Simulation summary

At the rev-vdW-DF2 level, SnS (Ama2) shows a magnetic moment of 0.00 μB/atom.